Co2CuAs2O8 in No. 2, (001) slab, 12.4 Å film by HSE06 => surface energy σ 0.37 J/m2